First-principles data

Calculations on the magnesium-magnesium pair (MgB–MgB) in BN (space group F$\bar{4}$3m, #216) (charge -1, spin 1/2, about C2v symmetry, nucleus: N with 2 B at 1.46 Å and 2 Mg at 1.86 Å, with the most spin) with HSE06 (remark: the sign means little, as η is near 1) yield a ¹⁴N nuclear quadrupole coupling constant of -3.62 MHz and an asymmetry parameter η of 0.94.

Calculations on a mercury atom occupying a silicon lattice site (HgSi) in beta-Si$_3$N$_4$ (charge -3, spin 1/2, about Cs symmetry, nucleus: N with 2 Si at 1.65 Å and 1 Hg at 2.21 Å, 2.21 Å from the atom with the most spin) with r2SCAN on HSE06 geometries (remark: this charge is never the stable one) yield a ¹⁴N nuclear quadrupole coupling constant of -1.41 MHz and a local spin population from Voronoi analysis of 0.154 electrons.